Computed values

| formula | symmetry | theory | result |
|---|---|---|---|
| Y14Cu2P6S7 | R-3m | r2SCAN meta-GGA | calculated density 4.70 g cm⁻³; energy relative to the most stable decomposition products 7 meV/atom; cohesive energy E<sub>c</sub> 5.62 eV per atom; density of states at the Fermi energy 0.40 per eV per atom |
| tetragonal Zr<sub>2</sub>N (201) | P4<sub>2</sub>/mnm | DFT (PBEsol) | γ<sub>surf</sub> 2.43 J/m2 |